First-principles data

MnP-type iron arsenide (Pnma) by PBEsol (remark: doubtful) -> DOS near EF (about ±0.2 eV) 0.339 states/eV per atom
SnPbGe2 (Pmm2) by r2SCAN -> DOS near EF (about ±0.2 eV) 0.141 states/eV per atom